DFT results

Compound; Space group; Functional; Result
ordered SnS1.25Se0.5Te0.25; Cm; PBE; average distance between Sn and its 6 nearest neighbours 2.691 Å
SnPbGe6Te8; Cm; r2SCAN; "average distance between Sn and its 6 nearest neighbours 3.195 Å; average distance between Pb and its 6 nearest neighbours 3.249 Å"
HfSnO4; C2/m; PBE; average distance between Sn and its 6 nearest neighbours 2.089 Å
ordered Sn0.5Ge0.5S1.5Se0.5; C2/m; LDA; "average distance between Sn and its 6 nearest neighbours 2.568 Å; average distance between Ge and its 6 nearest neighbours 2.456 Å"